monoclinic C4 Nb1 Ta3 Ti1 (Cm, #8) by r2SCAN meta-GGA -> average distance between Nb and its 5 nearest neighbours 2.213 angstrom, average distance between Ta and its 5 nearest neighbours 2.203 angstrom
BiSbSeTe2 (Cm) by r²SCAN+D3(BJ) -> directional harmonic mean hole mass ⟨1/m_h*⟩⁻¹ 0.248 mₑ
rhombohedral La1 S2 Y1 (R3̄m, #166) by OFR2 -> DOS within ~0.2 eV of E_F 0.523 states/eV per atom, average v_F 6.131 10⁵ m/s
PtNi6 (R-3m), (11-20) surface, 5.1 Å film by DFT (PBEsol) -> surface formation energy 2.5 J m⁻²
LaYCu4O8 (I-4) by r2SCAN meta-GGA -> net spin moment 0.1 μB per atom
monoclinic ordered Sn₀.₅Ge₀.₂₅Si₀.₂₅ (Cm, #8), neutral Ge vacancy defect (v_{Ge}) (next to 4 Sn), 24-atom cell by DFT (PBEsol) -> DOS within ~0.4 eV of E_F 0.239 states/eV per atom
TiAl3-type Pd₃In, Mg at the In position (Mg_{In}), 1 in 8 by r2SCAN meta-GGA -> DOS within ~0.4 eV of E_F 0.519 states/eV per atom
tetragonal C1 Mg1 Sc1 Y2 (P4/mmm, #123), neutral Mg on the Sc site (Mg_{Sc}), 40-atom cell by HSE06 hybrid DFT -> DOS within ~0.4 eV of E_F 0.660 states/eV per atom